crystal; space group; theory; result
NbMo₇; R-3m; DFT-LDA; density of electronic states g(E) within roughly 0.4 eV on either side of the Fermi level 0.570 states/eV per atom
Pb₂Sn₂MgCdSe₆; C2; PET-OMat-S (machine-learned potential); "largest normal-mode wavenumber at the simulation cell's Brillouin-zone center 182.1 cm⁻¹; mixing energy relative to PbSnCdSe₃ and PbSnMgSe₃ in the Imm2 structure -1.168 meV atom⁻¹"